DFT results

We ran r2SCAN on HSE06 geometries on an iridium substitutional on titanium in rutile (TiO₂) (charge +1, spin 1, about D2h symmetry) and found that its total net spin on iridium atoms is 1.07 electrons, its total net spin on oxygen atoms is 0.90 electrons and its total net spin on titanium atoms is 0.03 electrons.